formula & space group & case & method & remark & result & expt. \\
\hline
LiTaCoAl & F-43m & (110) surface, 12.5 Å film & HSE06 & doubtful: it includes the strain energy of another functional's geometry & surface energy 2.44 J/m2 & - \\
TaPd intermetallic & P4/nmm & - & PBEsol & - & volume 16.1 Å³/atom & - \\
ZrSi3O8 & Cmmm & neutral O vacancy (next to 3 Si), 24-atom cell & PBE0 & - & theoretical gap between filled and empty levels 2.979 eV & - \\
ordered Hf$_{0.875}$Ti$_{0.125}$C & C2/m & $\mathrm{Sc_{Hf}}$ center (site 4 of 4), Sc doping level: 7.14% & HSE06 & - & density of states within about 0.4 eV of the Fermi level 0.124 states/eV per atom & - \\
Ba2IrAuGe & P4/nmm & (110) surface, 4.3 Å film & r2SCAN & doubtful: it includes the strain energy of another functional's geometry & surface energy 0.68 J/m2 & - \\
IrCu$_{3}$ intermetallic & P6$_{3}$/mmc & (10$\bar{1}$0) facet, 4.5 Å thin film & PBEsol & - & density of states within about 0.2 eV of the Fermi level 0.869 states/eV per atom & - \\
ordered Mg$_{0.25}$Zn$_{0.75}$O & I4/mmm & - & HSE06 & - & volume 9.6 Å³/atom & - \\
Zr$_{2}$CoNiPd$_{2}$Ge$_{3}$ & Amm2 & - & HSE12s & - & volume 15.4 Å³/atom & - \\
Sc$_{2}$Ag$_{2}$Al intermetallic & Cmmm & (110) facet, 8.4 Å thin film & PBEsol & - & surface energy 1.63 J/m2 & - \\
FeCo$_{3}$Sn$_{4}$ intermetallic & Im$\bar{3}$m & - & PBEsol+DMFT & - & theoretical band gap 0.00 eV & - \\
Hf$_{3}$Ti$_{2}$W intermetallic & Cmmm & - & LDA & - & theoretical band gap 0.00 eV & - \\
Sc$_{2}$TiZn$_{3}$ intermetallic & P4/mmm & (101) facet, 12.3 Å thin film & PBEsol & - & density of states within about 0.2 eV of the Fermi level 1.114 states/eV per atom & - \\
barium zinc germanide (BaZnGe) & - & (11$\bar{2}$0) slab, ~9 Å thick, outermost Ba replaced by La & r2SCAN & - & work function 3.38 eV & - \\
Mo2O2Br3Cl5 & P1 & - & TM & - & theoretical band gap 0.94 eV & - \\
cesium vanadium oxide (CsVO$_{3}$) & Pbcm & - & PBEsol & - & theoretical band gap 3.05 eV & optical gap 3.37 eV (powder, indirect transition, Tauc plot) \\
YScTa$_{2}$Ir$_{4}$SbP$_{3}$ & Pm & - & HSE06 & - & theoretical band gap 1.04 eV & - \\
Sc$_{4}$AsTe$_{3}$ (100) surface & I4/mmm & 5.7 Å thin film & LDA & - & density of states within about 0.2 eV of the Fermi level 0.746 states/eV per atom & - \\
Au$_{3}$AgZn$_{4}$ intermetallic & R$\bar{3}$m & (11$\bar{2}$0) facet, 6.6 Å thin film & HSE06 & - & theoretical band gap 0.00 eV & - \\
Nb$_{2}$Au$_{3}$ intermetallic & I4/mmm & - & PBEsol & - & bulk modulus 193 GPa & - \\
BaPtIn$_{3}$ intermetallic & P4/nmm & (100) facet, 9.6 Å thin film & PBEsol & - & density of states within about 0.2 eV of the Fermi level 0.627 states/eV per atom & - \\
La$_{2}$ZnGa$_{2}$ intermetallic & C2/m & $\mathrm{H_{i}}^{0}$ center, 30 atoms/cell & PBEsol & - & density of states within about 0.4 eV of the Fermi level 0.657 states/eV per atom & - \\
Ir$_{2}$RhAl$_{8}$ intermetallic & - & (001) slab, about 11 Å thick, orientation given in the ordered crystal's axes, with gallium in place of the outermost aluminum & HSEsol & - & density of states within about 0.2 eV of the Fermi level 0.169 states/eV per atom & - \\
Mg$_{2}$SiO$_{4}$ & I$\bar{4}$2d & - & DD-RSH-CAM & - & theoretical widest gap near the Fermi level 8.795 eV; theoretical gap between filled and empty levels 8.795 eV & Mg2SiO4 (forsterite, Pnma): band gap 8.4 eV (single crystal) \\
SnSi$_{5}$C$_{6}$ & P$\bar{4}$m2 & $\mathrm{Bi_{Sn}}$ center, on 1 of 4 sublattice sites & PBEsol & - & substitution energy 2.99 eV & - \\
PbFAt & - & $\mathrm{Sb_{Pb}}$ center in a sheet, on 1 of 8 sublattice sites & HSE06 & - & theoretical widest gap near the Fermi level 1.355 eV; theoretical gap between filled and empty levels 1.355 eV; net spin moment of the cell 1 μB; largest spin moment on one atom 0.572 μB & - \\
Zr$_{2}$Co$_{2}$Sn intermetallic & Cmmm & (100) facet, 7.7 Å thin film & LDA & - & surface energy 2.20 J/m2 & - \\
CuAlTe2 & - & neutral Cu vacancy in a sheet, 36-atom cell & LDA & doubtful & work function 4.81 eV & - \\
SrGeN$_{2}$ (001) surface & P2$_{1}$/c & 13.1 Å thin film & SCAN+rVV10 & - & ionization potential 3.39 eV & - \\
chromium palladium telluride (CrPd$_{14}$Te) & P4/mmm & $\mathrm{Cr_{Pd}}^{0}$ center (site 4 of 5), 32 atoms per supercell, pure elements as reference & SOGGA & doubtful: it includes the strain energy of another functional's geometry & formation energy 0.51 eV & - \\
strontium magnesium gold germanide (SrMgAu$_{2}$Ge$_{2}$) & P$\bar{3}$m1 & (11$\bar{2}$0) facet, 11.1 Å thin film & PBEsol & doubtful & density of states within about 0.2 eV of the Fermi level 0.467 states/eV per atom & - \\
BiSbTe & Pnma & neutral Sb vacancy, 24-atom cell & HSE06 & - & theoretical widest gap near the Fermi level 0.461 eV; theoretical gap between filled and empty levels 0.000 eV & - \\
Mg4Ga2N & I41/amd & - & PET-OMAD-S (machine-learned potential) & without LO-TO splitting & highest zone-center phonon 535 cm-1 & - \\